* L12-ordered Au3Cu, biaxially strained by +1.5% in the (001) plane: PBEsol+D3(BJ) density of states within about 0.2 eV of the Fermi energy 0.241 states/eV per atom, Fermi velocity averaged over the Fermi surface 9.086 10⁵ m/s, strain-induced change in total energy 2.246 meV atom⁻¹, average in-plane stress (tensile positive) 1.709 GPa